Formula  Symmetry  Case  Theory  Result
Nb2CSn MAX phase  P63/mmc  neutral v_C defect, 32-atom supercell, referenced to the pure elements  PET-OMAD-S (machine-learned potential)  formation energy 2.32 eV
(0001)-oriented Mo3NaSe3 surface  P63/m  8.9 Å thick  PBEsol  nearest-neighbor distance averaged over all atoms 2.619 angstrom; separation of the film's two opposite outermost atomic planes 6.867 angstrom; shortest interatomic distance 2.498 angstrom
Bi3SbSeTe5  Cm  -  LDA  cell parameter a 19.74 angstrom; lattice constant b 4.277 angstrom; c-axis length 7.416 angstrom; ρ 7.835 g cm⁻³; nearest-neighbor distance averaged over all atoms 2.986 angstrom; β angle of the conventional unit cell 97.19 degrees
(010)-oriented NbTaAsP surface  Pc  14.5 Å thick  PBE  E_vac − EF 4.01 eV